First-principles data

[LC-ωPBE-D3(BJ)/SMD//B3LYP-D4] the aqueous cleavage of the Ge-Ge bond of Ge(GeH3)(SiH3)(OH)-GeH3 (a cluster model of SiGe) by F⁻, 3 further explicit waters, etchant at 1 mol/L, direct path with no adduct (remark: this method missed its lab check): ΔG of the reactant complex vs. separated reactants (25 °C) = 29.1 kJ/mol, Gibbs free energy of the intermediate (bond cleaved, new group on the central atom) relative to the separated reactants at 25 °C = 134.8 kJ/mol, TS2 free energy referenced to the free reactants (H-transfer step, T = 25 °C) = 146.0 kJ/mol, Gibbs free energy change from the separated reactants to the product complex at 25 °C = 56.9 kJ/mol
[PBE0-D3(BJ)/SMD//B3LYP-D4] aqueous cleavage of the Ge-Si bond of Ge(OSiH3)2(SiH3)-SiH3 (a cluster model of SiGe under its native oxide) by water, microsolvated by 3 additional waters, in pure water, direct adduct-free channel (remark: this method missed its lab check): ΔG of the reactant complex vs. separated reactants (25 °C) = 18.0 kJ/mol, Gibbs free energy ΔG of transition state 1 (where Ge–O forms, Ge–Si breaks and H is transferred) relative to the reactants at infinite separation at 25 °C = 150.5 kJ/mol, Gibbs free energy of the intermediate (bond cleaved, new group on the central atom) relative to the separated reactants at 25 °C = 145.8 kJ/mol, Gibbs free energy change from the separated reactants to the product complex at 25 °C = 5.6 kJ/mol
[ωB97M-V/C-PCM//B3LYP-D4] H3PO4-assisted hydrolysis of the Si–N bond in the silicon nitride cluster model Si(OH)3-NH2 in aqueous solution, 3 added explicit waters, c(etchant) = 1 mol/L, along the associative path (remark: this method missed its lab check): ΔG of the reactant complex vs. separated reactants (25 °C) = -14.1 kJ/mol, ΔG‡(TS1) vs. separated reactants (Si–O formation, 25 °C) = 24.8 kJ/mol, free energy of intermediate 1 (adduct) at 25 °C with respect to the separated reactants = 11.8 kJ/mol, G(INT2, adduct) − G(separated reactants) at 25 °C = -2.7 kJ/mol, free energy at 25 °C of the third activated complex (cleavage of the Si-N bond) with the separated reactants taken as zero = -1.5 kJ/mol, Gibbs free energy change from the separated reactants to the product complex at 25 °C = -66.4 kJ/mol
[r²SCAN-D4/SMD//B3LYP-D4] Si-O hydrolysis step in acidic wet etching of SiO2 (modeled by the SiF3-OSiH3 cluster) with aqueous H3O⁺, 3 added explicit waters, c(etchant) = 1 mol/L, along the associative path (remark: this method missed its lab check; probably too high, as the hydronium must stay beside the bond): ΔG of the reactant complex vs. separated reactants (25 °C) = 33.0 kJ/mol, Gibbs energy of activation for TS1 measured from the separated reactants (Si-O formation and H transfer, 25 °C) = 51.7 kJ/mol, free energy of intermediate 1 (adduct) at 25 °C with respect to the separated reactants = 47.9 kJ/mol, TS2 free energy referenced to the free reactants (H-transfer step, T = 25 °C) = 57.3 kJ/mol, G(INT2, adduct) − G(separated reactants) at 25 °C = 51.8 kJ/mol, G_rel of the 3rd TS (H transfer, T = 25 °C, zero at separated reactants) = 52.2 kJ/mol